First-principles data

At the scalar-relativistic r²SCAN level, an isolated pair of neutral Fe and Cs atoms (lowest electronic state found, positive if the Cs end is positive) shows an electric dipole moment at an internuclear distance of 1.3 Å of -0.50 D, an electric dipole moment at an internuclear distance of 1.4 Å of -0.42 D, an electric dipole moment at an internuclear distance of 1.5 Å of -0.19 D, an electric dipole moment at an internuclear distance of 1.6 Å of 0.22 D, an electric dipole moment at an internuclear distance of 1.8 Å of 1.80 D and an electric dipole moment at an internuclear distance of 2 Å of 5.56 D.

According to r²SCAN+rVV10, the reaction SiHCl3(g) → SiCl3* + H* (dissociative adsorption) at two neighbouring top atoms (bare C and bare C) on 4H-SiC (000-1) surface with the remaining sites H-covered (0.98 nm² slab cell) (remark: this method missed its lab check on barriers; a barrierless path may exist; a spin crossing wasn't calculated) has an activation barrier from the adsorbed state of 0.09 eV, a ΔETS with reactants at infinite separation as reference of -0.31 eV, an energy barrier of the reverse step of 4.02 eV and a max(Ej − Ei) over all states i and later states j of the reaction path of 0.09 eV.

At the r²SCAN ΔSCF on r²SCAN+rVV10 geometries level, a C atom (bonded to 2 H, N and C) of intact adsorbed AlH3(NEtMe2) on (101) surface of α-cristobalite SiO2 with a single-silanol density of 4.9 nm⁻² (areal coverage of 0.61 per square nanometer) (remark: not checked against measurements) shows a core-level C 1s binding-energy shift (relative to C bonded to 2 H, N and C in gaseous AlH3(NEtMe2)) of -0.42 eV, an initial-state part of the C 1s shift (relative to C bonded to 2 H, N and C in gaseous AlH3(NEtMe2)) of 0.19 eV and a final-state (screening) part of the C 1s shift (relative to C bonded to 2 H, N and C in gaseous AlH3(NEtMe2)) of -0.61 eV.

At the transition-state theory on optB88-vdW//r²SCAN+rVV10 level, the reaction PH3 → PH2* + H* (with the H going to the surface's O) on amorphous Al2O3 with 7.2 OH per nm² (1.11 nm² cell, gas at 10 Pa) (remark: r2SCAN+rVV10 missed its lab check on sticking probabilities; includes a surface proton's move; one patch of a glass that a learned potential made; other bonds change too; the slab has a lower form) shows an Arrhenius activation energy for reaction from the adsorbed state (250 °C) of 1.33 eV, a log10 of the rate constant from the adsorbed state in s⁻¹ at 250 °C of -0.5 and a log10 of the one-way (forward) rate per site in s⁻¹ at 250 °C, with no reverse reaction of -7.0.

According to GGA-PBEsol, the band of the antisymmetric Sn-H stretch of SnH3 bonded to Si (2 modes per cell) at the reacting site after the step SnH4(g) → SnH3* + H* (at an adatom and the nearest rest atom (bare Si and bare Si)) on clean Si(111)-2×2 with adatoms (1.5 nm² cell) (remark: not checked against measurements; the product may have lower forms; rough, from few k-points) has an IR band intensity per simulation cell (sum over both field directions parallel to the surface) of 510 km/mol.

At the transition-state theory on rev-vdW-DF2//r²SCAN+rVV10 level, the reaction MoOF4 → MoOF3* + F* on amorphous HfO2 with 6.7 OH per nm² (1.19 nm² cell, gas at 10 Pa) (remark: this method missed its lab check on sticking probabilities; a higher saddle may lie on the way; one patch of a glass that a learned potential made; other bonds change too) shows a log10 of the backward rate constant (s⁻¹) at 250 °C of 8.0.

According to RPBE on r²SCAN+rVV10 geometries, single Au atom on free-standing monolayer 1H-WSe2 with a V_WSe3 vacancy complex (one W and three neighbouring Se, cut from the upper face) (remark: not checked against measurements; leaving the opening costs more) has an activation energy for passing through the sheet from above, starting from the landing site of 0.22 eV, a crossing barrier from the lower face to the upper face, with the landed adatom as initial state of 0.10 eV and a barrier to cross the sheet from its most stable binding site of 0.37 eV.

According to PBE0-D3(BJ)//ωB97X-D3(BJ), the gas-phase reaction Si(CH3)2(N(CH3)2)2 + SiH(OSiH3)3 → SiH(CH3)2(N(CH3)2) + Si(OSiH3)3(N(CH3)2) (second reactant: a molecular model of a hydride; surface modeled: silica) (remark: not checked against measurements) has a molar reaction enthalpy ΔrH at T = 298 K of -7.9 kJ mol⁻¹.

According to rev-vdW-DF2//r²SCAN+rVV10, the reaction F(g) → F(surface) on initially bare RuAl(110), after adsorbing 8.0 F per nm² (1.00 nm² cell) (remark: r2SCAN+rVV10 missed its lab check; a rebuilt layer, which a real surface needn't reach; r2SCAN+rVV10's magnetism here may be an artefact) has a cumulative average reaction energy up to this coverage, starting from zero of -5.26 eV.

According to HSE06 hybrid DFT, an O interstitial in bixbyite indium(III) oxide (#206) (net spin moment: 1 μB for charge -1, 0 μB for charge -2) (remark: one charge is never the lowest (negative U); the host also self-traps holes; such barriers missed their lab check, and real ones can be far lower) has a hole capture barrier from Marcus theory (initial charge state -2) of 0.11 eV.

According to a mean-field microkinetic model on rev-vdW-DF2 (worse than guessing on published processes), thermal ALD of molybdenum by successive exposures of Mo(110) to bis(ethylcyclopentadienyl)molybdenum dihydride and HCOOH (doses: 10 Pa for 2 s then 100 Pa for 10 s, with 5 s purges) (remark: this model missed its lab check; the precursor already loosens a ligand as it lands; the model has no sink for the precursor's carbon, so any that stays limits growth; saturation is unsure, as dense layers rebuild the surface; no growth of Mo, with solid C favoured; that may be false, as this functional puts deposition too far uphill) has a net growth per cycle (GPC) of Mo at 100 °C of 0.00 atoms/nm², a net growth per cycle (GPC) of Mo at 200 °C of 0.00 atoms/nm² and a net growth per cycle (GPC) of Mo at 300 °C of 0.00 atoms/nm².

At the harmonic transition-state theory on rev-vdW-DF2 level, the formation of CH2* and OH* from CH2OH* on (10-11)-oriented hexagonal MoSi2 with a terminating Si layer (remark: this method missed its lab check on barriers) shows a lg(k_rev/s⁻¹) at 300 °C, site-normalised, unit coverages of -6.7.

At the r2SCAN meta-GGA level, Zr-doped SnO2 (P42/mnm, 4.17% of Sn sites substituted, 1.1×10²¹ cm⁻³) (periodically repeated neutral dopants, lattice constants fixed at the undoped r2SCAN values, no SOC) (remark: not checked against measurements) shows a host-band free-carrier count per dopant of 0.00.

According to optB88-vdW//rev-vdW-DF2, the reaction CH2CHC* → CH2CC* + H* on Al-terminated Al3Ti(110) (remark: the same calculation in rev-vdW-DF2 missed its lab check) has an ETS − EIS, with the adsorbed reactant as initial state of 1.20 eV.

According to PBEsol + Boltzmann transport, P-3m1 Pt2Al3(01-12) with a flat, clean surface (primitive surface cell) (remark: the same calculation in r2SCAN missed its lab check on pure metals) has a degree of diffuse electron scattering, 1 - p (0 when purely specular) of 0.507, a surface-scattering contribution to the resistivity–thickness product per surface, thick-film limit, averaged over current directions of 14.48 μΩ cm nm, a surface-scattering contribution to the resistivity–thickness product per surface, thick-film limit, current along [2-1-10] of 3.16 μΩ cm nm, a surface-scattering contribution to the resistivity–thickness product per surface, thick-film limit, current along [01-1-1] of 25.71 μΩ cm nm, a surface diffuseness 1 − p of the unrelaxed structure (0 = fully specular) of 0.495 and a (ρ_film − ρ0)·t/2 for a thick film with two identical, totally diffuse surfaces of 28.58 μΩ cm nm.

According to r²SCAN+rVV10//rev-vdW-DF2, the dissociation step *CCHCHCCHC → *CCHCHC + *CHC on O/Ru(0001) with 9.8 O atoms per nm² already on the surface (simulation cell of 1.02 nm² in the surface plane) (remark: the same calculation in rev-vdW-DF2 missed its lab check on clean surfaces' barriers; the layer rearranges into a higher form than its reference, and a lower one may exist; the barrier may be too low, as DFT didn't follow the whole path) has an ETS − EIS, with the adsorbed reactant as initial state of 1.55 eV, an Ea,rev (from separately adsorbed products) of 1.14 eV and a transition-state destabilisation relative to the clean surface, both energies referenced to the gas (positive = less stable) of 2.86 eV.

At the DD-PBE0 + transition-state theory with r²SCAN prefactors level, H at an interstitial site in amorphous In-Ga-Zn oxide (In:Ga:Zn = 3:1:1 at. ratio) (realization no. 5 of the 168-atom cell) (remark: a learned potential made the glass; the activation energy is too high, to judge by measurements; the highest saddle's energy is only estimated) shows a log10 of the defect diffusion coefficient in cm²/s for charge state +1 at 100 °C of -18.3, a log10 of the defect diffusion coefficient in cm²/s for charge state +1 at 200 °C of -14.5, a log10 of the defect diffusion coefficient in cm²/s for charge state +1 at 300 °C of -12.1 and a log10 of the defect diffusion coefficient in cm²/s for charge state +1 at 400 °C of -10.4.

According to r²SCAN molecular dynamics, the Mg knock-on in magnesium oxide (#225) (184-atom simulation box at 0 K, one trajectory at recoil energy 81 eV, 6 bonded O neighbours, knock-on along [-1 -0.15 0.14] at 12° to the direction towards one of them, O atom 2.0 Å forward along the recoil axis and 0.4 Å off it) has a distance between the recoiling atom and its original site 3.11 fs into the recoil of 0.78 Å, a distance between the recoiling atom and its original site 4.47 fs into the recoil of 1.09 Å, a distance between the recoiling atom and its original site 7.07 fs into the recoil of 1.49 Å, a distance between the recoiling atom and its original site 10.05 fs into the recoil of 1.77 Å, a distance between the recoiling atom and its original site 15.16 fs into the recoil of 2.20 Å and a distance between the recoiling atom and its original site 22.86 fs into the recoil of 2.67 Å.

At the rev-vdW-DF2 on r²SCAN+rVV10 geometries level, one Kr atom in organosilicate glass (SiCOH) with CH3/Si = 1/3 (Si30C10O55H30 model) (at the migration bottleneck of one model cell, inside a ring containing 12 Si and 12 O, centre 1.58 Å from the nearest atom of the guest-free glass, minimum guest–host distance 2.65 Å (Kr–H)) (remark: not checked against measurements; the glass is a bond-switching model) shows a permeation barrier (highest point on the lowest-barrier path through the glass, relative to the free gas) of 0.73 eV and an activation energy for diffusion, from the most stable site to the top of the easiest path through the glass of 1.05 eV.

According to ωB97M-V//r²SCAN+rVV10, the reaction In* + 3 F* + 3 Zn(C2H5)2(g) → In vacancy + In(C2H5)3(g) + 3 ZnF(C2H5)(g) at a top In atom (originally bonded to 6 F) on (01-12)-oriented InF3 surface (lateral cell area of 1.17 nm²) (remark: r2SCAN+rVV10 missed its lab check on which materials etch) has an energy change of the overall reaction per etched atom of 3.80 eV.

According to transition-state theory on rev-vdW-DF2//r²SCAN+rVV10, the reaction [C6H5S]* + Hf(NMe2)4 → NMe2* + [C6H5S]Hf(NMe2)3 (Hf(NMe2)4 = tetrakis(dimethylamido)hafnium) at a full inhibitor layer of benzenethiol (bound by PhSH → C6H5S* + ½ H2; 5.4 per nm²), less one molecule per cell, on clean Cu(111) (1.48 nm² surface unit cell, gas-phase pressure of 10 Pa) (remark: not checked against measurements; a higher saddle may lie on the way; an inhibitor lifts off the surface, over an unknown barrier; from a constrained structure, not a true saddle; with estimated vibrations) has an Arrhenius activation energy for reaction from the adsorbed state (250 °C) of 2.26 eV, a log10 of the rate constant from the adsorbed state in s⁻¹ at 250 °C of -11.8, a log10 of the backward rate constant (s⁻¹) at 250 °C of 5.9 and a log10 of the reaction probability at 250 °C of -26.5.

At the r²SCAN-D4/SMD//B3LYP-D4 level, the silicon nitride wet-etch step in which H2O cleaves the Si-N bond of the model cluster Si(OH)3-NHSi(OH)3 in aqueous solution (3 additional explicit water molecules, pure water, associative mechanism) (remark: this method missed its lab check) shows a ΔG of the reactant complex vs. separated reactants (25 °C) of -1.8 kJ mol⁻¹, a Gibbs free energy of the first transition state (Si-O bond formation) relative to the separated reactants at 25 °C of 53.6 kJ mol⁻¹, a relative free energy ΔG of the adduct IM1 at 25 °C (separated reactants taken as zero) of 48.3 kJ mol⁻¹, a Gibbs free energy change from the isolated reactants to the second transition state (involving 2 H transfers) at 25 °C of 50.7 kJ mol⁻¹, a free energy of intermediate 2 (an adduct) with respect to the isolated reactants at 25 °C of 11.2 kJ mol⁻¹ and a free energy at 25 °C of the third activated complex (cleavage of the Si-N bond) with the separated reactants taken as zero of 15.4 kJ mol⁻¹.

According to HSE06 hybrid DFT, polar orthorhombic (Pca21) ZrO2 with Y on 12.5% of the cation sites and W on 6.25% of the cation sites (stress-free, one quasi-random Zr26Y4W2O64 cell, single domain, axis 1 the long one and 3 along the polarization as counted from fluorite) (remark: not checked against measurements) has an e33 of -1.66 C m⁻², an e31 of -2.51 C m⁻², an e32 of -1.83 C m⁻², an e15 of -0.41 C m⁻² and an e24 of 0.47 C m⁻².

At the binary-encounter-Bethe (BEB) theory on Hartree-Fock orbitals with an ωB97M-V threshold level, gaseous Si(O)Me (name: methyloxosilicon) (remark: not checked against measurements) shows a total ionisation cross section σ_ion for 70 eV electrons of 7.25 Å², a total ionisation cross section σ_ion for 100 eV electrons of 7.10 Å², a total ionisation cross section σ_ion for 200 eV electrons of 5.68 Å², a total ionisation cross section σ_ion for 500 eV electrons of 3.35 Å² and a total ionisation cross section σ_ion for 1000 eV electrons of 2.03 Å².

At the HISS level, oxygen vacancy near the a-SiO2/a-InGaZnO4 interface (model 2) (d = 1.7 Å from interface 1 into a-SiO2, local coordination 2 × Si) (remark: one site in one model; a metastable level in HSE06; a nearby site is lower; a lower state of another sort isn't counted; includes a wider rearrangement of the stack; not converged with the cell's size; the same calculation in HSE06 missed its lab check) shows a thermodynamic transition level ε(+2/+1) relative to the valence band maximum of amorphous InGaZnO4 of 3.13 eV and a thermodynamic transition level ε(+1/0) relative to the valence band maximum of amorphous InGaZnO4 of 2.62 eV.

According to r²SCAN+rVV10 with HSE06 band edges + a hydrogenic model with r²SCAN's band mass, a Ta interstitial defect in galena (lead(II) sulfide) (remark: a lower state may be missing; spin-orbit coupling matters here, and is left out; less sure for a partly filled d or f shell; an unsure finite-size correction; this method missed its lab check) has an E(+5/+4) - E_VBM of 0.78 eV and an E_CBM - E(+5/+4) of 0.03 eV.

At the LC-ωPBE-D3(BJ)/SMD//B3LYP-D4 with no outer waters and a literature proton hydration energy level, the loss of H⁺ from the neutral complex [Hf(H3SiO4)(OH)3(H2O)2] to give [Hf(H3SiO4)(OH)4(H2O)]⁻ in water (ligand, in any protonation state: silicate) (remark: the same calculation in ωB97M-V/SMD missed its lab check; the method's mean absolute error on like measurements is 4.1 log units) shows a −log Ka at 25 °C of 8.4.

At the transition-state theory on HSE06-D3(BJ)//r²SCAN+rVV10 (no better than guessing on published processes) level, the initial uptake of tetrakis(dimethylamido)hafnium after the inhibitor acetylacetone (enol) (100 Pa; a layer with a one-molecule gap in each cell wherever it stays) on WO3 (amorphous, OH: 4.1 nm⁻², W native oxide model) vs HfO2 (amorphous, OH: 6.7 nm⁻²) (precursor gas at 10 Pa) (remark: r2SCAN+rVV10 missed its lab check on sticking probabilities; first steps on ideal surfaces, not a film's selectivity; one patch of a glass that a learned potential made; the limits are for a further step that takes 1 s or no time; this approach missed its lab check on selectivity; uptake on HfO2 is rough; uptake on oxidised W is rough) shows a lower limit of log10 of the uptake rate on oxidised W over that on HfO2 at 150 °C of 7.1, a lower limit of log10 of the uptake rate on oxidised W over that on HfO2 at 250 °C of 7.8, a lower limit of log10 of the uptake rate on oxidised W over that on HfO2 at 350 °C of 8.2, an upper bound on log10(rox-W/r_HfO2) at 150 °C of 17.8, an upper bound on log10(rox-W/r_HfO2) at 250 °C of 17.3 and an upper bound on log10(rox-W/r_HfO2) at 350 °C of 16.2.

At the r2SCAN meta-GGA level, orthorhombic Pca2_1 HfO2 doped with Si on 6.25% of the cation sites, with uncompensated vacancies on 1.56% of the O sites (mechanically free, single Hf30Si2O63 SQS, monodomain, long axis as 1, polarization as 3, sign of P taken from the fluorite reference) (remark: not checked against measurements) shows an elastic stiffness constant C11 of 306 GPa, an elastic stiffness constant C22 of 390 GPa, an elastic stiffness constant C33 of 380 GPa, an elastic stiffness constant C23 of 135 GPa, an elastic stiffness constant C13 of 84 GPa and an elastic stiffness constant C12 of 125 GPa.

At the r2SCAN meta-GGA level, a Zn atom (bonded to 4 O; 3.98 Å from the defect) at an O vacancy (charge 0; the missing O was bonded to 2 Ga and 1 Zn; nearest metals Ga at 1.4 Å, Ga at 1.5 Å, Zn at 2.1 Å, Ga at 2.8 Å and Ga at 3.7 Å) in In-Ga-Zn oxide (amorphous, 2:1:1 metal atomic ratio) (remark: such values missed their lab check; a learned potential made the glass) shows a C_Q(⁶⁷Zn) of 29.2 MHz and an asymmetry parameter η of the electric field gradient tensor of 0.04.

According to r²SCAN with a full core hole, an O atom (neighbours Ga at 1.81 Å (which has 4 O), Zn at 1.93 Å (4 O), Zn at 2.00 Å (4 O)) in InGaZnO4 in the amorphous phase (non-defective cell, melt-quench realization 7, spectrum broadened by 1 eV, photon energies calibrated using the experimental ZnO peak) (remark: not checked against measurements; a learned potential made the glass) has an O K-edge absorption cross section at the 1st of 2 peaks of 1.22 Mb and a σ_abs at O K-edge peak 2 of 2 of 0.41 Mb.

According to transition-state theory on optB88-vdW//r²SCAN+rVV10 (no better than guessing on published processes), the initial uptake of MoO2Cl2 after the inhibitor 3-hexyne (100 Pa; a layer with a one-molecule gap in each cell wherever it stays) on bare Mo(110) surface relative to amorphous HfO2 with 6.7 OH nm⁻² (precursor gas at 10 Pa) (remark: r2SCAN+rVV10 missed its lab check on sticking probabilities; first steps on ideal surfaces, not a film's selectivity; one patch of a glass that a learned potential made; this approach missed its lab check on selectivity; uptake on Mo(110) may be too high) has a lg of the substrate-to-substrate uptake rate ratio, Mo(110) divided by HfO2, T = 250 °C of 0.0, a lg of the substrate-to-substrate uptake rate ratio, Mo(110) divided by HfO2, T = 400 °C of 0.0 and a lg of the substrate-to-substrate uptake rate ratio, Mo(110) divided by HfO2, T = 550 °C of 0.1.